Crystal	Symmetry	Theory	Remark	Mixing enthalpy with respect to Cmmm Sr4SSe3 and Cmmm Sr4STe3 [meV/atom]
ordered SrS0.25Te0.5Se0.25	Cmmm, #65	r2SCAN meta-GGA	-	40.58
Sr8S2Te5Se	Immm	HSEsol	doubtful: it includes the strain energy of another functional's geometry	22.73